Simulation summary

r2SCAN+rVV10 predicts that ZrTi2TaN4 (P2/m, No. 10) (remark: doubtful: it includes the strain energy of another functional's geometry) has a heat of formation of -1.8 eV/atom.

r2SCAN+D3(BJ) predicts that GaBP2 (R3m, No. 160) (uniaxially strained by +1.5% along [1-100]) has a c of 17.51 Å, a mass density of 3.752 g cm⁻³, a mean NN distance of 2.069 Å, a shortest P–neighbor distance in the first coordination shell of 1.955 Å, a maximum first-shell bond length around phosphorus of 2.327 Å and a mean lateral strain ε_lat of -0.249 %.

SevenNet-l3i5 (machine-learned potential) predicts that Ga3Al2N2P3 (R3m) has a compression modulus of 86 GPa.

DFT-HSE06 gives Cs2AuAlH6 (Cm, No. 8) a calculated bandgap energy of 4.8 eV.

EAM (force field) gives ZrAuCu (P-6m2) a Voigt–Reuss–Hill shear modulus of 24.94 GPa, a Young's modulus (Voigt–Reuss–Hill average) of 69.97 GPa, an elastic constant C11 of 151.9 GPa, an elastic constant C12 of 108.0 GPa, an elastic constant C13 of 89.71 GPa and an elastic constant C33 of 204.4 GPa.

DFT-PBEsol gives Cu6Se3S (R3, No. 146) a compression modulus of 87 GPa.

DFT-HSE06 predicts that Bi3SbO2Te4 (Cm) (on the lattice of Bi3SbO2Se4) has a calculated minimum direct energy gap of 0.927 eV.

PET-OMAD-S (machine-learned potential) gives CaBiBS4 (C2/m) a volume of 22 Å³ per atom.

SCAN predicts that Ta4GaC2As (P-6m2) has a density of states within about 0.2 eV of the Fermi energy of 0.284 states/eV per atom.

BEEF-vdW predicts that Hf4AuC2S (P-6m2, No. 187) has a heat of formation of -1.0 eV/atom.

r2SCAN+D3(BJ)-ATM predicts that Ti2Ru5Ir (Amm2, No. 38) has a density of states within about 0.2 eV of the Fermi energy of 1.045 states/eV per atom.

PET-OMat-S (machine-learned potential) predicts that GaAl4N5 (Immm, No. 71) (uniaxially strained by -3% along [010]) has a volume of 9 Å³ per atom.